With HSE06-D3(BJ)//r2SCAN+rVV10, we obtain for the etch step (*O)2SiF2 + Cl2(g) → (*O)SiClF2 + *OCl (Cl2 breaking the Si-O back bond; once the site has reacted with 1 HF) on amorphous SiO2 surface with an F coverage of 4.1 nm⁻² (Si site with initial d(Si–F) = 1.56, 1.57 Å and d(Si–O) = 1.60, 1.60 Å, 1.45 nm² supercell) (remark: not checked against measurements; one patch of a glass that a learned potential made; one site of one small amorphous model; the surface is metastable, as it has a lower form) a ΔE_ads before reaction (negative if bound) of -0.31 eV, a ΔE_rxn (separated reactants → product) of 1.34 eV and a best-site reaction energy, ΔEr, with the separated reactants as the zero of energy of 1.06 eV.